Computed values

According to LAK with a full core hole on r2SCAN geometries, an O atom (neighbours Ga at 1.85 Å (which has 4 O), Ga at 1.85 Å (4 O), Zn at 2.21 Å (4 O), Zn at 2.36 Å (5 O)) in a-Ga-Zn-O (cation ratio Ga:Zn = 1:1) (quenched, defect-free, sample ID 4, 1 eV broadening applied, energy calibrant: measured ZnO peak) (remark: such values missed their lab check; a learned potential made the glass) has a X-ray absorption peak energy Ep (O K edge, 5th of 6 peaks) of 540.8 eV and a X-ray absorption peak energy Ep (O K edge, 6th of 6 peaks) of 544.7 eV.

According to r2SCAN with half a core hole, an O atom (neighbours Ga at 1.85 Å (which has 4 O), Ga at 1.87 Å (4 O), Ga at 2.03 Å (4 O); 2.97 Å from the defect) at an O vacancy (charge +2; the missing O was bonded to 3 Ga and 1 Zn; nearest metals Ga at 1.9 Å, Zn at 2.4 Å, Ga at 2.4 Å, Ga at 2.5 Å and Ga at 3.2 Å) in a-Ga-Zn-O (cation ratio Ga:Zn = 5:1) (spectrum broadened by 1 eV, photon energies calibrated using the experimental ZnO peak) (remark: such values missed their lab check; a learned potential made the glass) has a X-ray absorption peak energy Ep (O K edge, 5th of 5 peaks) of 545.2 eV.